Simulation summary

Compound & Symmetry & Method & Average volume per atom [Å3/atom] \\
\hline
Sc3GaN4 & C2/m & PET-MAD-S 1.6 (machine-learned potential) & 10.9 \\